MgZn2O3 (Imm2); DFT-r2SCAN; electron DOS mass 0.27 m_e; DOS effective mass md* for holes 2.70 m_e; static dielectric constant ε0 7.6